Simulation summary

We ran r2SCAN+D3(BJ) on trigonal Se (P3121, no. 152) ([1-100] axis strained by +1.5%, remaining dimensions unchanged) (remark: doubtful: it relaxed to a cell whose proportions differ from the given one's by over 8%) and found that its lowest zone-centre optic mode frequency (negative when imaginary) is 103.5 cm⁻¹.